First-principles data

According to r2SCAN+U, with Pr³⁺ and U = 5 eV, PrIr2Si2 [I4/mmm] (U: 5, valence: 3) has a position of the highest filled 4f level by r2SCAN+U of -4.3 eV and a position of the lowest empty 4f level by r2SCAN+U of 1.8 eV. At the r2SCAN+U, with Sm³⁺ and U = 5 eV level, orthorhombic SmInS3 [Pnma, orthorhombic] (U: 5, valence: 3) shows a position of the highest filled 4f level by r2SCAN+U of -5.2 eV.